First-principles data

TiBrCl3 in Pmn21
functional: r2SCAN+rVV10
atomic volume: 30.3 Å³/atom

CuRh<sub>9</sub>Ta<sub>2</sub> in P4/mmm, tetragonal
functional: r²SCAN
real permittivity ε′ at 633 nm: -6.0
imaginary part of the dielectric constant at a wavelength of 633 nm: 34

AgF<sub>11</sub>Ir<sub>2</sub> in I4/mcm, tetragonal
functional: r²SCAN
elastic stiffness C11: 61.6 GPa
elastic stiffness C12: 33.8 GPa
elastic stiffness C13: 16.7 GPa
elastic stiffness C33: 45.9 GPa
elastic stiffness C44: 4.3 GPa
elastic stiffness C66: 24.2 GPa

Sr2NiIr3As4 in P-4m2
functional: r²SCAN
ħω_p (intraband, unscreened): 3.92 eV
smallest eigenvalue of the unscreened plasma frequency tensor: 2.37 eV
lowest bulk plasmon energy: 16.91 eV
plasmonic FOM (−Re ε/Im ε) at 633 nm: 0.36
absorptance averaged over the solar spectrum in the opaque limit: 43 %
daylight transmittance of a 10 nm film: 42 %

AgOY in Cmce, orthorhombic
functional: r²SCAN
R(450 nm): 34 %
R(550 nm): 44 %
R(633 nm): 48 %
R(650 nm): 49 %

IrPdRe<sub>6</sub> in P-6m2, hexagonal
functional: r²SCAN
nearest-neighbour spacing d(Re–Re): 2.65 Å
Re–Ir nearest-neighbor distance: 2.75 Å
Re–Pd nearest-neighbor distance: 2.75 Å

NaPbAuS2 in P2/c
functional: r2SCAN+rVV10
valence-band separation E<sub>v1</sub> − E<sub>v2</sub>: 0.70 eV

GdO<sub>6</sub>RuSr<sub>2</sub> in C2/m, monoclinic
functional: r²SCAN
elastic stiffness C46: -20.9 GPa

YSc4In15 in P4/mmm
functional: r²SCAN
real permittivity ε′ at 633 nm: -17
imaginary part of the dielectric constant at a wavelength of 633 nm: 29

CrMo<sub>2</sub>Te<sub>6</sub> in C2/m, monoclinic
functional: r2SCAN+rVV10
ΔE<sub>f</sub>: -0.29 eV atom⁻¹

ordered BaMg<sub>1.5</sub>Zn<sub>0.5</sub> in R-3m, rhombohedral
functional: r²SCAN
lightness (L*): 83
a* coordinate in CIELAB color space: 0.00
color parameter b*: 11
C*: 11

ZnGa2Sn2 in P4/mbm
functional: r²SCAN
nearest-neighbour spacing d(Ga–Ga): 2.49 Å
Zn–Ga nearest-neighbor distance: 2.50 Å
Ga–Sn nearest-neighbor distance: 2.84 Å